Calculations on the third transition state in the aqueous cleavage of the Ta-O bond of TaO(OH)2-OTaO(OH)2 (a cluster model of Ta2O5) by H3PO4 (6 further explicit waters, etchant at 1 mol/L, a path on which the metal first binds the new group; at this point: H transfer) with B3LYP-D4/C-PCM yield a tantalum–oxygen separation along the bond to the leaving group of 2.247 Å and an imaginary frequency magnitude of 582 1/cm.
With r2SCAN+rVV10, we obtain for an NbOI2-type monolayer of TaOBrI (Br and I on alternate bridges, with the metals paired across Br) (relaxed from a polar start) (remark: not checked against measurements; it has no polar well) a Ta–O separation, Ta with coordination 6 of 1.93 Å, a Ta–Br separation, Ta with coordination 6 of 2.59 Å and a Ta–I separation, Ta with coordination 6 of 2.87 Å.